Calculated properties

| crystal | system | method | remark | solute-induced increase in specific grain boundary resistance [fΩ m²] | AR [fΩ m²] | 1 − T̄ (T̄ = mean electron transmission probability) [%] | Landauer conductance divided by cross-sectional area [×10¹⁵ S/m²] |
|---|---|---|---|---|---|---|---|
| S at the Σ9 (114)[1-10] symmetric tilt grain boundary in bcc W | interstitial, 4.69 solute atoms per nm² | PBEsol + SOC + Landauer transport | the same calculation in r2SCAN missed its lab check on pure metals' clean boundaries; the solute changed the boundary's structure; may not be converged | 0.55 | 2.15 | 63.4 | 0.2951 |